DFT results

compound & space group & case & method & remark & result & experiment \\
\hline
NiPtRu6 & P4/nmm & - & SG4 & - & average volume per atom 13.2 Å³ per atom & - \\
NiBa2P2 & I4/mmm & at a pressure of 3 GPa & HSE06 & doubtful & calculated Eg 0.59 eV & - \\
Hf4WN4 & I4/m & +2.4% biaxial strain in the (100) plane & r²SCAN & doubtful & energy relative to the unstrained structure 21.70 meV/atom & - \\
NiCoPt10 & P2/m & - & HSE06 & not the ground state & electronic density of states near the Fermi level (within about 0.4 eV) 0.521 states/eV per atom; near-EF spin polarization 2.48 %; largest local spin magnetic moment μ_spin 2.528 μ_B & - \\
Mo3TiS6Te2 & P3m1 & under biaxial strain of +0.8% in the (0001) plane & HSE06+D3(BJ) & - & electronic density of states near the Fermi level (within about 0.4 eV) 0.143 states/eV per atom & - \\
In2Pd4LuMg & R-3m & - & r²SCAN & - & average volume per atom 17.6 Å³ per atom & - \\
AuCu5Co4Hf6 & Amm2 & -1.6% [001] uniaxial strain & r²SCAN & - & longest Hf–X distance (X = first-shell neighbor) 2.597 Å; mean ε_trans 0.537 % & - \\
Al3Ga & Pm-3m & - & PBEsol & doubtful & electronic density of states near the Fermi level (within about 0.2 eV) 0.387 states/eV per atom & - \\
GaPtV & Cmcm & -4.5% [010] uniaxial strain & PBEsol+DMFT & - & maximum PM-phase persistent d-shell moment 1.156 μ_B; max. d-shell μ_inst 2.205 μ_B; QP mass enhancement 2.035 & - \\
NbFe6Ir & P4/mmm & - & WC & doubtful: it includes the strain energy of another functional's geometry & ΔHf -0.03 eV/atom & - \\
Ag3Au5Al6 & Amm2 & at 10 GPa & PBEsol & doubtful & electronic density of states near the Fermi level (within about 0.4 eV) 0.176 states/eV per atom & - \\
ZrHf3O8 & P-4m2 & under biaxial strain of -2% in the (110) plane & PBEsol & without LO-TO splitting & highest phonon wavenumber at q = 0 (without LO–TO splitting) 693 1/cm & - \\
ZnNi9As2 & P4/mmm & - & SevenNet-0 (machine-learned potential) & - & ΔHf -0.15 eV/atom & - \\
Al6Au6Ti & Immm & - & EAM (force field) & doubtful: it relaxed to a cell whose proportions differ from the given one's by over 8%; without LO-TO splitting & highest phonon wavenumber at q = 0 (without LO–TO splitting) 278 1/cm & - \\
Zn2Ni4HfGe & P4/mmm & - & vdW-DF2 & - & electronic density of states near the Fermi level (within about 0.2 eV) 0.673 states/eV per atom & - \\
Al6Ta & C2/m & - & EAM (force field) & - & Voigt–Reuss–Hill shear modulus 18.57 GPa; VRH-averaged elastic modulus E 51.43 GPa; νH 0.384; longitudinal wave speed cL in a polycrystal 4.503 km/s; vt (polycrystal) 1.952 km/s; Debye temperature from elastic constants 256.9 K & - \\
Zr4Fe7Ge6 & Im-3m & +3% biaxial strain in the (001) plane & PET-OMat-S (machine-learned potential) & - & energy relative to the unstrained structure 18.27 meV/atom; mean in-plane normal stress in the tension-positive convention 6.295 GPa & - \\
Al2Cu2SeTe3 & C2 & - & PBEsol & - & electron band mass 0.12 m0 & - \\
ZnMg3Cu4Ag & Fmm2 & - & r²SCAN & - & mass density 6.249 g/cm^3; average nearest-neighbour interatomic distance 2.613 Å; a-axis length 3.780 Å; b lattice parameter 12.05 Å; c lattice constant 11.68 Å; mean distance d_avg of the 12 nearest atoms from the Ag site 2.814 Å & - \\
Ni3Cr2 & I4/mmm & - & SevenNet-l3i5 (machine-learned potential) & - & stiffness matrix element C44 100.7 GPa; νH 0.344; longitudinal wave speed cL in a polycrystal 6.362 km/s; vt (polycrystal) 3.102 km/s; Debye temperature from elastic constants 468.0 K & - \\
FeLaO3 & R-3c & FM configuration & SCAN+rVV10 & - & electronic density of states near the Fermi level (within about 0.4 eV) 0.336 states/eV per atom; near-EF spin polarization -39.84 %; largest local spin magnetic moment μ_spin 3.624 μ_B & FeLaO3 (Pnma): ordered moment 4.6 μB (for Fe) \\
NiCoCeP2 & P4/nmm & - & SevenNet-l3i5 (machine-learned potential) & - & stiffness matrix element C44 62.21 GPa; νH 0.351; longitudinal wave speed cL in a polycrystal 5.707 km/s; vt (polycrystal) 2.733 km/s; Debye temperature from elastic constants 374.5 K & - \\
Li3Ag5 & P4/mmm & at a pressure of 3 GPa & HSE06 & - & electronic density of states near the Fermi level (within about 0.2 eV) 0.268 states/eV per atom & - \\
InHgPdPt & Pmmm & - & PBEsol & - & ΔHf -0.32 eV/atom & - \\
GaRh2YSi & P4/nmm & - & r²SCAN & - & average volume per atom 16.9 Å³ per atom & - \\
Zr4Pd7Ge6 & Im-3m & - & MACE-MPA-0 (machine-learned potential) & - & ΔHf -0.71 eV/atom & - \\
CrNb3Hf2N6 & P3m1 & - & MACE-MPA-0 (machine-learned potential) & - & lowest optical phonon frequency at Γ (imaginary shown as negative) 70.87 1/cm & - \\
Al2Co4VCr & R-3m & - & PET-OMat-S (machine-learned potential) & - & lowest optical phonon frequency at Γ (imaginary shown as negative) 160.8 1/cm & - \\
InScAu2S4 & P2221 & lattice parameters set to Ag2ScInS4 values & sX-LDA & - & calculated direct band gap 2.029 eV & - \\
Al4N3Sb & P-4m2 & - & LDA & - & electronic density of states near the Fermi level (within about 0.2 eV) 0.319 states/eV per atom & - \\
ScMn2Sn2 & I4/mmm & - & MACE-MPA-0 (machine-learned potential) & not the ground state & bulk modulus B 71 GPa & - \\
SnPd3 & Fm-3m & - & PBEsol+DMFT & - & maximum PM-phase persistent d-shell moment 0.016 μ_B; max. d-shell μ_inst 0.673 μ_B; QP mass enhancement 1.030 & - \\